Calculated properties

Within r2SCAN, the V_Ti^{0} defect in Ti5Se8 (space group C2/m) (site 2a at 0 0 0, Ti-rich) is found to have a formation energy before relaxation of 2.50 eV and a variation of the total magnetic moment of 1.1 μB.

A neutral Ag vacancy in BaAgSeF (space group P4/nmm) (Ag-rich) was studied in r2SCAN, where its formation energy before relaxation equals 1.02 eV.

Within r2SCAN, the V_O^{0} defect in wolframite-type ScTaO4 (site 4g at 0.28 0.39 0.06, O-rich) is found to have a formation energy before relaxation of 6.66 eV and a variation of the total magnetic moment of 0.0 μB.

Within r2SCAN, the V_Si^{0} defect in HfReSi (space group P-62m) (site 2d at 1/3 2/3 0.5, Si-rich) is found to have a formation energy before relaxation of 4.40 eV and a variation of the total magnetic moment of 0.0 μB.